With r2SCAN+rVV10, we obtain for Ag8 Cu8 Re1 Se32 Sn7 Zn8 (I-4, no. 82) (remark: the magnetic order is undecided) a maximum local moment m_max of 0.54 μB, a magnetization of 0.01 T and an energetic preference for ferromagnetism over the lowest-lying alternative ordering of 0.0 meV per magnetic atom.
Calculations on a neutral W vacancy in W3MoSe8 (P-6m2) with r2SCAN+rVV10 yield a net magnetic moment of the vacancy supercell relative to the pristine supercell of 2.22 μB.
With r²SCAN, we obtain for Hf15 Mo1 O32 (P1, no. 1) a computed VBM–CBM gap of 1.86 eV.
Calculations on a N2 O1 Ti6(2-1-11) slab (P-31m, no. 162) with r²SCAN yield a surface energy σ of 1.88 J/m².
With r2SCAN+U, we obtain for Mn16 O31 Sb1 (Cm, no. 8) a computed VBM–CBM gap of 0.00 eV.
Calculations on tantalum dioxide bromide (TaO2Br) (Cmcm, no. 63) with HSE yield an average volume per atom of 18.9 Å³/atom.
With r²SCAN, we obtain for a neutral O vacancy in scheelite-type YVO4 (I41/a) a net magnetic moment of the vacancy supercell relative to the pristine supercell of 2 μB.
With r²SCAN, we obtain for a dilute Pt dopant in Hf1 N2 Sc1 (R-3m, no. 166) an enthalpy of solution of Pt of 3.01 eV, a solution enthalpy ΔH_sol of Pt at the solid solubility limit of 4.77 eV and a change in supercell volume due to one Pt atom of 17.0 Å³.
Calculations on a Cd1 Mg2 S3(100) slab (Cmc21, no. 36) with r²SCAN yield a surface energy σ of 0.55 J/m².
With r²SCAN, we obtain for C4 Nb3 Ta2 (C2/m, no. 12) an energy relative to competing phases of 20 meV atom⁻¹, an energy of cohesion of 7.98 eV/atom and a DOS at the Fermi level of 0.35 per eV per atom.
Calculations on phoenicochroite (dilead chromate oxide) with HSE yield a computed smallest direct gap of 3.01 eV.
With HSE06+D3, we obtain for Ba1 Cd1 F1 P1 (P4/nmm, no. 129) an average volume per atom of 21.4 Å³/atom.
With r2SCAN+rVV10, we obtain for a Be1 Hg4 Se5(210) slab (I-4, no. 82) a semi-local DFT ionization potential (IP) of 5.62 eV and a semilocal electron affinity χ = E_vac − E_C of 5.49 eV.
Calculations on a B6 La3 Ru8(010) slab (Fmmm, no. 69) with GGA-PBEsol yield a surface energy σ of 1.89 J/m².
With r²SCAN, we obtain for the (120) surface of CdZn3O4 (Pmn21) a surface energy σ of 1.06 J/m².
Calculations on Be2 Hf1 (P6/mmm, no. 191) with r²SCAN yield an average volume per atom of 13.1 Å³/atom.
With r2SCAN+rVV10, we obtain for an Ag2 Ga1 In1 S4(101) slab (I-4, no. 82) a surface energy σ of 0.57 J/m².
Calculations on an As1 Cu1 Te1(011) slab (Pnma, no. 62) with RPBE (remark: on (011), next to As and Te) yield a dissociative chemisorption energy of H2 with fragments on neighbouring sites at the RPBE level of 0.63 eV.
With HSE, we obtain for double perovskite LiLa2MoO6 a computed VBM–CBM gap of 1.49 eV.
Calculations on Ge3 O12 Sr3 Y2 (Ia-3d, no. 230) (start: r²SCAN) with GW (G0W0 from r2SCAN) yield a computed VBM–CBM gap of 5.93 eV.
With r2SCAN+rVV10, we obtain for As2SO6 (P21212) a density ρ of 3.68 g cm⁻³, an energy relative to competing phases of -28 meV atom⁻¹ and an energy of cohesion of 4.25 eV/atom.
Calculations on the (11-21) surface of BaPt5 (P6/mmm) with r²SCAN yield a work function φ of 4.21 eV.
With r2SCAN+rVV10, we obtain for neutral V_N in Cr1 N3 Pr1 Th1 (Imm2, no. 44) (N-rich limit) a formation energy of 2.88 eV.
With r²SCAN, we obtain for the (131) surface of Sc5TiN6 (C2/m) (remark: on (131), next to N and Sc) a DFT-r2SCAN reaction barrier for H2 dissociation from the adsorbed molecular precursor of 0.59 eV, a r2SCAN activation energy for H2 dissociation from the gas phase of 0.498 eV, an E_ads(dissociated H2, adjacent fragments, r2SCAN) of 0.34 eV and a r2SCAN transition-state energy for H2 dissociation of 0.50 eV.